crystal; space group; method; NAC-corrected ω_max at Γ [cm⁻¹]; longitudinal optical phonon frequency at the Γ point [cm⁻¹]; measured
rock-salt LiBr; Fm-3m; BLYP; 302; 302; zone-centre LO phonon 325 cm⁻¹ (NaCl type, infrared reflectivity oscillator fit)